| formula | space group | case | functional | ionization potential [eV] |
|---|---|---|---|---|
| NaSr3Hf2Ta3N10 | C2, #5 | (10-1) face | r2SCAN | 3.37 |
| Ag3V(SO4)3 | P-1, #2 | (110) face | r2SCAN | 5.93 |
| wolframite-type gallium orthotantalate | - | (010) face | r2SCAN | 7.65 |
| Zn2PH2F3 | Pmmn, #59 | (001) face | r2SCAN | 6.21 |
| Zn3BeTe4 | R3m | (11-20) surface | r2SCAN+rVV10 | 5.44 |
| zinc-blende beryllium selenide | F-43m, #216 | (110) face | r2SCAN | 6.22 |
| Ag2S3 | Fdd2, #43 | (010) face | r2SCAN+rVV10 | 5.29 |
| Rb15Sc7Ir8O30 | C2/m, #12 | (010) face | r2SCAN | 2.05 |
| Y3FeO6 | Cmc21, #36 | (110) face | r2SCAN | 4.71 |
| Zn2Sn3Ta2O13 | P-1, #2 | (103) face | r2SCAN | 7.32 |
| BaHgSe2 | Pnma | (212) surface | r2SCAN+rVV10 | 4.70 |
| La3AsSe3 | R3c, #161 | (11-20) face | r2SCAN+rVV10 | 4.77 |
| Si5C5H2 | P-3m1, #164 | (0001) face | r2SCAN+rVV10 | 6.25 |
| Ba3AgCu2S3F3 | Pmmn | (012) surface | r2SCAN | 3.42 |
| BiSbS3 | Pnma, #62 | (100) face | r2SCAN+rVV10 | 5.81 |
| Mg4CdS5 | I-4, #82 | (210) face | r2SCAN+rVV10 | 6.58 |
| Rb2Ta2WTeO12 | C2/m | (101) surface | r2SCAN | 4.70 |
| GaGeVO5 | Pnma, #62 | (100) face | r2SCAN | 5.81 |
| Cu2ZnHfS4 | I-42m, #121 | (001) face | r2SCAN | 5.52 |
| 2H-vanadium(IV) telluride | - | (0001) face | r2SCAN+rVV10 | 5.34 |
| Sr3Ga3Ge2SbO14 | P321, #150 | (10-10) face | r2SCAN | 6.25 |
| SrMgCdP2 | P21/m | (11-1) surface | PBEsol | 3.89 |
| La2Al4O9 | Pbam | (111) surface | r2SCAN | 5.79 |
| K4BaO(CN2)2 | C2/m, #12 | (010) face | r2SCAN | 3.58 |
| VO2Cl | P4/n | (110) surface | r2SCAN+rVV10 | 8.15 |
| scheelite-type calcium molybdenum oxide | - | (001) face | r2SCAN+rVV10 | 7.72 |
| MgTi3O7 | P-1 | (10-2) surface | r2SCAN | 7.61 |
| K2NiF4-type Sr2ZrO4 | - | (001) face | r2SCAN | 4.44 |
| InPa3O8 | R-3m, #166 | (0001) face | r2SCAN+rVV10 | 5.71 |
| AlHfF7 | P21/c, #14 | (11-2) face | r2SCAN | 9.32 |
| Ac4O5Te | P-3m1 | (01-12) surface | r2SCAN | 3.36 |
| MgHg2CdTe4 | I-42m | (001) surface | r2SCAN+rVV10 | 5.63 |